Computed values

GeO3V (No. 148); r2SCAN+U; maximum local moment m_max: 2.17 μB; magnetization: 0.00 T; min(E_non-FM) − EFM: -224 meV per magnetic atom
Ag2BaO4Sr (No. 123); r²SCAN; shear modulus of elasticity: 52 GPa; Young's modulus (Y): 132 GPa
monoclinic O3W(001) surface (No. 14); r²SCAN; valence band maximum below the vacuum level: 8.1 eV
ErLaO6Sc2 (No. 26); a fit to the RPA's screening (on r2SCAN's bands); screening parameter: 1.45 Å⁻¹
IrTa(111) surface (No. 51); r²SCAN; surface energy γ: 2.7 J/m^2
F3MnNa (No. 62); a symmetry test for polarity (on r2SCAN+U's structure); intrinsic coercive electric field Ec: 0 MV/cm
O7TaY3 (No. 20); r²SCAN; shear modulus of elasticity: 87 GPa; Young's modulus (Y): 218 GPa
fct CoPt(100) surface; r²SCAN; E_vac − EF: 4.7 eV